At the HSE06 level, In on Ga's site next to Li on Ga's site in wurtzite GaN (P63mc) shows a pair binding energy (p-type limit, E$_F$ = E$_v$, energy released on pairing) of 0.06 eV, a pair binding energy (E$_F$ = E$_v$ + E$_g$/2, energy released on pairing) of 0.01 eV, a pair binding energy (n-type limit, E$_F$ = E$_c$, energy released on pairing) of 0.01 eV and a pair binding energy (neutral defects, energy released on pairing) of 0.03 eV.
At the HSE06 level, diffusion of interstitial Al in hexagonal BN (+3 charge state) shows a barrier to migration along the (0 0 1) plane of 0.62 eV.